Calculated properties

Calculations on 2H-copper(I) aluminate [No. 194] with DD-r2SCANH yield a calculated band gap of 3.82 eV.
With DFT-r2SCAN, we obtain for tetragonal BeCaO2 [No. 122] a single-crystal elastic constant C33 of 129.5 GPa, a single-crystal elastic constant C44 of 83.93 GPa, a νH of 0.321, a longitudinal acoustic velocity (polycrystalline average) of 8.014 km/s, a polycrystalline transverse sound velocity of 4.117 km/s and a Debye temperature (elastic) of 633.7 K.
Calculations on orthorhombic tin(II) selenide [No. 62] (+1.12% [010]/[001] shear strain) with vdW-DF2 yield a directionally averaged hole effective mass (harmonic mean) of 0.355 m₀. As measured, unstrained SnSe (orthorhombic, Pnma) has a hole mass of 0.15 m_e (density-of-states).
With DFT-HSE06, we obtain for cubic Li2PtBr6 [No. 225] a calculated minimum direct band gap of 2.037 eV.
With DFT-PBEsol, we obtain for Cr2TiTe2Se2 [Cm] an a of 13.61 Å, a lattice constant b of 3.704 Å, a cell length c of 6.652 Å, a ρ of 6.395 g/cm3, an average distance from each atom to its closest neighbor of 2.565 Å and a cell angle beta (conventional cell) of 119.0 deg.
With SCAN+rVV10, we obtain for rhombohedral Sr2TeCl2 [No. 166] a CBM effective mass of 0.57 m₀.
With PET-OMat-S (machine-learned potential), we obtain for trigonal In2AlP2Sb [No. 164] (remark: without LO-TO splitting) a top zone-centre optical mode of 245 1/cm.
Calculations on tetragonal PdNi2Si2 [No. 139] (at p = 6 GPa) with DFT-r2SCAN yield a mean density of states in a window of roughly ±0.2 eV centred on EF of 0.568 states/eV per atom.
With DFT-PBEsol, we obtain for tetragonal HfOSe [No. 129] ((110) plane strained biaxially by -1.5%) a strain energy of 6.971 meV per atom and a direction-averaged in-plane stress σip (positive for tension) of -5.235 GPa.
Calculations on Ge2Si3C2 [R3m] (at 3 GPa) with GFN1-xTB (tight binding) yield an atomic volume of 16.0 A^3/atom.
With mBJ, we obtain for YScTl2S4 [P2/m] a directionally averaged hole effective mass (harmonic mean) of 0.391 m₀.
Calculations on orthorhombic HfZr2Pt2NiAl3 [No. 46] with SevenNet-l3i5 (machine-learned potential) yield a Debye temperature (elastic) of 200.7 K.
Calculations on trigonal Mg2Al2S3Te2 [No. 164] with MACE-MPA-0+D3(BJ) (machine-learned potential) yield an atomic volume of 23.8 A^3/atom.
Calculations on hexagonal CeHI2 [No. 194] with rev-vdW-DF2 yield a calculated band gap of 0.00 eV.
With MACE-MPA-0 (machine-learned potential), we obtain for cubic Sc3Tl [No. 221] a bulk modulus B0 of 60 GPa.
With DFT-PBEsol, we obtain for trigonal Sn3Ge2Si7 [No. 156] an atomic volume of 23.8 A^3/atom.